First-principles data

## K2SrVB5O12 [P21]
r²SCAN results
number of electrons in occupied 2p states per O atom: 4.9
O 2p-band center vs. VBM (occupied states): -2.54 eV

## monoclinic Pd₆SnB₂ [C2/m, no. 12]
r²SCAN results
number of electrons in occupied 2p states per B atom: 2.3
centroid of the occupied B 2p PDOS (EF = 0): -5.03 eV

## rhombohedral FrK₂Ag₃P₂ [R3̄m, no. 166]
r2SCAN+rVV10 results
number of electrons in occupied 3p states per K atom: 6.0
K 3p-band center vs. VBM (occupied states): -14.53 eV
number of electrons in occupied 4d states per Ag atom: 9.8
Ag 4d-band center vs. VBM (occupied states): -4.20 eV
number of electrons in occupied 3p states per P atom: 4.4
P 3p-band center vs. VBM (occupied states): -1.56 eV

## orthorhombic VIrP [Pnma, no. 62]
r²SCAN results
number of electrons in occupied 3d states per V atom: 4.0
V 3d-band center vs. VBM (occupied states): -1.85 eV
number of electrons in occupied 5d states per Ir atom: 7.9
Ir 5d-band center vs. VBM (occupied states): -4.11 eV
number of electrons in occupied 3p states per P atom: 3.6
P 3p-band center vs. VBM (occupied states): -5.94 eV

## Li2YBiTe4 [P2/m]
r2SCAN+rVV10 results
number of electrons in occupied 4d states per Y atom: 1.8
number of electrons in occupied 6s states per Bi atom: 2.0
Bi 6s-band center vs. VBM (occupied states): -10.50 eV
number of electrons in occupied 6p states per Bi atom: 2.5
number of electrons in occupied 5s states per Te atom: 1.8
Te 5s-band center vs. VBM (occupied states): -10.35 eV

## tetragonal AgCuCdSiSe₄ [I4̄, no. 82]
r²SCAN results
number of electrons in occupied 4d states per Ag atom: 9.9
Ag 4d-band center vs. VBM (occupied states): -3.55 eV
number of electrons in occupied 3d states per Cu atom: 9.8
Cu 3d-band center vs. VBM (occupied states): -1.53 eV
number of electrons in occupied 4d states per Cd atom: 10
Cd 4d-band center vs. VBM (occupied states): -8.88 eV

## monoclinic Cs₃LaCe₂Te₆ [C2/m, no. 12]
r2SCAN+rVV10 results
number of electrons in occupied 5p states per Cs atom: 6.0
Cs 5p-band center vs. VBM (occupied states): -9.05 eV
number of electrons in occupied 5d states per La atom: 1.8
number of electrons in occupied 4f states per La atom: 0.2
La 4f-band center vs. VBM (occupied states): -1.45 eV
number of electrons in occupied 5d states per Ce atom: 1.7

## La3Pd2Cu [P4/mmm]
r²SCAN results
number of electrons in occupied 5d states per La atom: 2.2
centroid of the occupied La 5d PDOS (EF = 0): -2.17 eV
number of electrons in occupied 4f states per La atom: 0.2
centroid of the occupied La 4f PDOS (EF = 0): -1.93 eV
number of electrons in occupied 4d states per Pd atom: 9.2
centroid of the occupied Pd 4d PDOS (EF = 0): -3.27 eV

## hexagonal V₄GeC₂S [P6̄m2, no. 187]
r²SCAN results
number of electrons in occupied 2p states per C atom: 3.3
centroid of the occupied C 2p PDOS (EF = 0): -4.73 eV
number of electrons in occupied 3p states per S atom: 4.5
centroid of the occupied S 3p PDOS (EF = 0): -5.92 eV

## Ba3GeO5 [R3m]
r²SCAN results
number of electrons in occupied 5p states per Ba atom: 5.9
Ba 5p-band center vs. VBM (occupied states): -11.21 eV
number of electrons in occupied 4s states per Ge atom: 0.5
Ge 4s-band center vs. VBM (occupied states): -6.56 eV
number of electrons in occupied 4p states per Ge atom: 1.0
Ge 4p-band center vs. VBM (occupied states): -3.83 eV

## tetragonal Pb₄Ga₄GeS₁₂ [P4̄2₁c, no. 114]
r²SCAN results
number of electrons in occupied 6s states per Pb atom: 1.9
Pb 6s-band center vs. VBM (occupied states): -6.45 eV
number of electrons in occupied 6p states per Pb atom: 1.4
number of electrons in occupied 4s states per Ga atom: 1.0
Ga 4s-band center vs. VBM (occupied states): -7.37 eV
number of electrons in occupied 4p states per Ga atom: 1.7

## MgFeCrO4 [Imma]
r2SCAN+U results
number of electrons in occupied 3d states per Fe atom: 5.6
Fe 3d-band center vs. VBM (occupied states): -6.36 eV
number of electrons in occupied 3d states per Cr atom: 4.1
Cr 3d-band center vs. VBM (occupied states): -2.38 eV
number of electrons in occupied 2p states per O atom: 5.2
O 2p-band center vs. VBM (occupied states): -3.61 eV

## monoclinic Hg₃TeSe₂ [Cc, no. 9]
r2SCAN+rVV10 results
number of electrons in occupied 5d states per Hg atom: 10
centroid of the occupied Hg 5d PDOS (EF = 0): -6.85 eV
number of electrons in occupied 5s states per Te atom: 1.9
centroid of the occupied Te 5s PDOS (EF = 0): -11.25 eV
number of electrons in occupied 5p states per Te atom: 4.8
centroid of the occupied Te 5p PDOS (EF = 0): -2.35 eV

## Y6RhTe2 [Pnma]
r2SCAN+rVV10 results
number of electrons in occupied 5p states per Te atom: 4.5
centroid of the occupied Te 5p PDOS (EF = 0): -4.16 eV

## monoclinic C₁₄H₁₆N₂O₂S₄ [P2₁/c, no. 14]
r2SCAN+rVV10 results
number of electrons in occupied 2p states per C atom: 2.7
C 2p-band center vs. VBM (occupied states): -5.34 eV
number of electrons in occupied 1s states per H atom: 0.7
H 1s-band center vs. VBM (occupied states): -6.05 eV
number of electrons in occupied 2p states per O atom: 4.6
O 2p-band center vs. VBM (occupied states): -3.87 eV

## tetragonal LaYCu₂O₂S₂ [P4mm, no. 99]
r²SCAN results
number of electrons in occupied 5d states per La atom: 1.3
La 5d-band center vs. VBM (occupied states): -4.07 eV
number of electrons in occupied 4f states per La atom: 0.2
La 4f-band center vs. VBM (occupied states): -3.02 eV
number of electrons in occupied 4d states per Y atom: 1.3
Y 4d-band center vs. VBM (occupied states): -4.07 eV

## Sc4Ni2CuZn [R-3m]
r²SCAN results
number of electrons in occupied 3d states per Zn atom: 9.9
centroid of the occupied Zn 3d PDOS (EF = 0): -7.38 eV

## monoclinic AuInS₂ [P2₁, no. 4]
r2SCAN+rVV10 results
number of electrons in occupied 5d states per Au atom: 9.6
Au 5d-band center vs. VBM (occupied states): -3.12 eV
number of electrons in occupied 5s states per In atom: 0.9
In 5s-band center vs. VBM (occupied states): -6.59 eV
number of electrons in occupied 5p states per In atom: 1.5
number of electrons in occupied 3p states per S atom: 4.6

## tetragonal Sr₂NiAgN [P4/mmm, no. 123]
r²SCAN results
number of electrons in occupied 3d states per Ni atom: 8.7
centroid of the occupied Ni 3d PDOS (EF = 0): -2.20 eV
number of electrons in occupied 4d states per Ag atom: 9.9
centroid of the occupied Ag 4d PDOS (EF = 0): -5.32 eV
number of electrons in occupied 2p states per N atom: 4.5
centroid of the occupied N 2p PDOS (EF = 0): -3.89 eV

## tetragonal La₃BiO₂ [I4/mmm, no. 139]
r²SCAN results
number of electrons in occupied 6p states per Bi atom: 3.7
centroid of the occupied Bi 6p PDOS (EF = 0): -2.79 eV
number of electrons in occupied 2p states per O atom: 4.7
centroid of the occupied O 2p PDOS (EF = 0): -5.64 eV

## rhombohedral CoPdPt₂ [R3̄m, no. 166]
r²SCAN results
number of electrons in occupied 3d states per Co atom: 7.6
centroid of the occupied Co 3d PDOS (EF = 0): -2.69 eV
number of electrons in occupied 4d states per Pd atom: 9.3
centroid of the occupied Pd 4d PDOS (EF = 0): -2.54 eV
number of electrons in occupied 5d states per Pt atom: 9.0
centroid of the occupied Pt 5d PDOS (EF = 0): -3.63 eV

## MnAsO4 [P21/c]
r2SCAN+U results
number of electrons in occupied 3d states per Mn atom: 4.9
Mn 3d-band center vs. VBM (occupied states): -3.61 eV
number of electrons in occupied 4s states per As atom: 0.5
As 4s-band center vs. VBM (occupied states): -9.38 eV
number of electrons in occupied 4p states per As atom: 1.1
As 4p-band center vs. VBM (occupied states): -5.51 eV

## tetragonal LaNiIn₃ [I4mm, no. 107]
r²SCAN results
number of electrons in occupied 5s states per In atom: 1.1
centroid of the occupied In 5s PDOS (EF = 0): -5.50 eV
number of electrons in occupied 5p states per In atom: 2.1
centroid of the occupied In 5p PDOS (EF = 0): -2.63 eV

## monoclinic Sc₂V₃Ge₄ [P2₁/c, no. 14]
r²SCAN results
number of electrons in occupied 3d states per Sc atom: 2.0
centroid of the occupied Sc 3d PDOS (EF = 0): -2.11 eV
number of electrons in occupied 3d states per V atom: 4.0
centroid of the occupied V 3d PDOS (EF = 0): -1.69 eV
number of electrons in occupied 4s states per Ge atom: 1.4
centroid of the occupied Ge 4s PDOS (EF = 0): -9.25 eV

## KBiTeO6 [P312]
r²SCAN results
number of electrons in occupied 3p states per K atom: 6.0
K 3p-band center vs. VBM (occupied states): -10.13 eV
number of electrons in occupied 6s states per Bi atom: 1.0
Bi 6s-band center vs. VBM (occupied states): -8.56 eV
number of electrons in occupied 6p states per Bi atom: 1.1
Bi 6p-band center vs. VBM (occupied states): -3.59 eV

## Cr2MnIr9 [P-1]
r²SCAN results
number of electrons in occupied 3d states per Cr atom: 5.0
centroid of the occupied Cr 3d PDOS (EF = 0): -2.35 eV
number of electrons in occupied 3d states per Mn atom: 5.6
centroid of the occupied Mn 3d PDOS (EF = 0): -2.97 eV
number of electrons in occupied 5d states per Ir atom: 7.9
centroid of the occupied Ir 5d PDOS (EF = 0): -3.76 eV

## rhombohedral LiBi(BO₃)₂ [R3̄, no. 148]
r²SCAN results
number of electrons in occupied 2p states per O atom: 4.9
O 2p-band center vs. VBM (occupied states): -2.57 eV

## Ca3In2P4 [C2/c]
r²SCAN results
number of electrons in occupied 5s states per In atom: 1.0
In 5s-band center vs. VBM (occupied states): -6.71 eV
number of electrons in occupied 5p states per In atom: 1.9
number of electrons in occupied 3p states per P atom: 4.4
P 3p-band center vs. VBM (occupied states): -2.11 eV

## orthorhombic Ti₂Pt₃Si₄ [Cmce, no. 64]
r²SCAN results
number of electrons in occupied 3d states per Ti atom: 3.0
centroid of the occupied Ti 3d PDOS (EF = 0): -1.98 eV
number of electrons in occupied 5d states per Pt atom: 8.9
centroid of the occupied Pt 5d PDOS (EF = 0): -5.35 eV
number of electrons in occupied 3p states per Si atom: 2.9
centroid of the occupied Si 3p PDOS (EF = 0): -5.10 eV

## tetragonal Ba₂Cr₂OSe₂F₂ [I4/mmm, no. 139]
r²SCAN results
number of electrons in occupied 5p states per Ba atom: 5.9
centroid of the occupied Ba 5p PDOS (EF = 0): -13.53 eV
number of electrons in occupied 3d states per Cr atom: 4.6
centroid of the occupied Cr 3d PDOS (EF = 0): -2.35 eV
number of electrons in occupied 2p states per O atom: 5.1
centroid of the occupied O 2p PDOS (EF = 0): -5.44 eV

## La8RuGe2 [C2/m]
r²SCAN results
number of electrons in occupied 4s states per Ge atom: 1.4
centroid of the occupied Ge 4s PDOS (EF = 0): -7.92 eV
number of electrons in occupied 4p states per Ge atom: 2.9
centroid of the occupied Ge 4p PDOS (EF = 0): -1.83 eV

## triclinic AuAsSe₄ [P1̄, no. 2]
r2SCAN+rVV10 results
number of electrons in occupied 5d states per Au atom: 9.3
Au 5d-band center vs. VBM (occupied states): -4.46 eV
number of electrons in occupied 4s states per As atom: 1.5
As 4s-band center vs. VBM (occupied states): -12.40 eV
number of electrons in occupied 4p states per As atom: 2.9
number of electrons in occupied 4p states per Se atom: 4.3